r2SCAN meta-GGA run on RbAgTiF6 (P312, No. 149) finished: DOS effective mass m_d* of the conduction band = 18 m_e, CB effective density of states at room temperature = 1.8e+21 cm⁻³, energy offset of the second conduction band from the first = 0.05 eV, hole eff. mass = 39 m_e, hole density-of-states effective mass = 33 m_e, valence band effective density of states N_v at room temperature = 4.8e+21 cm⁻³
r2SCAN+rVV10 run on alpha-lead monoxide finished: DOS effective mass m_d* of the conduction band = 0.53 m_e, CB effective density of states at room temperature = 9.8e+18 cm⁻³, energy offset of the second conduction band from the first = 0.00 eV, hole eff. mass = 2.0 m_e, hole density-of-states effective mass = 4.2 m_e, valence band effective density of states N_v at room temperature = 2.2e+20 cm⁻³